Formula, System, Functional, Remark, Infrared intensity per cell for polarization perpendicular to the surface [km/mol]
Q³ α-cristobalite SiO2(101) surface (4.9 SiOH nm⁻²), "band of the O-H stretch of weakly hydrogen-bonded OH bonded to Si (the higher in wavenumber of 2 such; 3 modes per cell) at the reacting site before the step O-HfCl3* + Me2NNH2 → O-HfCl2(NHNMe2)* + HCl (earlier: HfCl4 binds at O-H and loses Cl as HCl), simulation cell of 1.6 nm²", r2SCAN+rVV10, not checked against measurements, 83